First-principles data

When monoclinic AuSn₂Bi (C2/m) is calculated with HISS, the calculated band gap is 0.00 eV.